{"compound": "CSe2", "space_group": "P42/mnm, No. 136", "method": "HSE06", "remark": "doubtful", "conduction-band effective mass [m0]": 1.06}
{"compound": "Pb4H6Cl10Si4", "space_group": "P-1, No. 2", "system": "-3.6% uniaxial strain along [100], other dimensions held", "method": "GLLB-SC", "conduction-band effective mass [m0]": 1.07}
{"compound": "Cs2SeI6", "space_group": "Fm-3m", "method": "PBEsol", "conduction-band effective mass [m0]": 0.20}
{"compound": "strontium cadmium bromide (SrCd2Br6)", "space_group": "C2/m, No. 12", "method": "GLLB-SC", "conduction-band effective mass [m0]": 0.43}
{"compound": "S2As2O9", "space_group": "P21/c, No. 14", "method": "optB88-vdW", "conduction-band effective mass [m0]": 1.50}
{"compound": "y-Y2Si2O7", "system": "+1% biaxial strain in the (010) plane", "method": "r²SCAN", "conduction-band effective mass [m0]": 0.49}
{"compound": "yttrium sulfide (Y2S3)", "space_group": "Fddd, No. 70", "system": "+1% biaxial strain in the (001) plane", "method": "r²SCAN", "conduction-band effective mass [m0]": 0.49}
{"compound": "lithium lead niobium oxide (Li2PbNb2O7)", "space_group": "I4/mmm, No. 139", "method": "WC", "conduction-band effective mass [m0]": 0.42}
{"compound": "C10H15N3O8", "space_group": "P1, No. 1", "system": "at 4 GPa", "method": "r²SCAN+D3(BJ)", "remark": "doubtful", "conduction-band effective mass [m0]": 5.02}
{"compound": "P4SO6", "space_group": "P21/c, No. 14", "system": "at 2 GPa", "method": "r²SCAN+D3(BJ)", "conduction-band effective mass [m0]": 1.21}
{"compound": "orthorhombic Bi2Se3", "space_group": "Pnma", "system": "-0.75% uniaxial strain along [010]", "method": "PBEsol", "conduction-band effective mass [m0]": 0.19, "observed": "unstrained Bi2Se3 (trigonal, R-3m): electron mass 0.15 m_e (density-of-states)"}
{"compound": "lead zirconium oxide (PbZrO3)", "space_group": "R-3c, No. 167", "system": "+4.5% shear strain between [1-100] and [0001]", "method": "PBEsol", "conduction-band effective mass [m0]": 0.34}
{"compound": "C24H15F6O8BiS8", "space_group": "P-1", "method": "r²SCAN+D3(BJ)", "remark": "doubtful", "conduction-band effective mass [m0]": 2.48}
{"compound": "Na2Ta2Se3S", "space_group": "P3m1, No. 156", "system": "-1% biaxial strain in the (0001) plane", "method": "PBEsol", "conduction-band effective mass [m0]": 0.44}
{"compound": "lanthanum cobalt aluminum oxide (La2CoAlO6)", "space_group": "R-3, No. 148", "method": "PBEsol", "conduction-band effective mass [m0]": 1.47}
{"compound": "rubidium aluminum phosphide (RbAlP)", "space_group": "C2/m, No. 12", "system": "-1.6% uniaxial strain along [010]", "method": "r²SCAN", "conduction-band effective mass [m0]": 0.49}
{"compound": "Bi3SbO2S4", "space_group": "Cm, No. 8", "system": "at 3 GPa", "method": "r²SCAN", "conduction-band effective mass [m0]": 0.28}
{"compound": "cesium palladium zinc bromide (Cs2PdZnBr6)", "space_group": "I4/mmm, No. 139", "method": "PBEsol", "conduction-band effective mass [m0]": 0.65}
{"compound": "Sc2O3", "space_group": "Pbca", "system": "+1.2% biaxial strain in the (100) plane", "method": "PBEsol", "conduction-band effective mass [m0]": 2.40}
{"compound": "β-CsPbBr3", "method": "BEEF-vdW", "conduction-band effective mass [m0]": 0.25}
{"compound": "wakefieldite (YVO4)", "system": "-2% biaxial strain in the (100) plane", "method": "SCAN", "conduction-band effective mass [m0]": 1.13}
{"compound": "CsVCl6", "space_group": "F-43m", "method": "WC", "conduction-band effective mass [m0]": 3.16}
{"compound": "C8H32N4O16P4", "space_group": "I-4", "system": "at 4 GPa", "method": "TASK", "conduction-band effective mass [m0]": 1.35}
{"compound": "ordered W0.75Mo0.25S2", "space_group": "Imm2, No. 44", "system": "-2% biaxial strain in the (010) plane", "method": "LDA", "remark": "doubtful", "conduction-band effective mass [m0]": 0.51}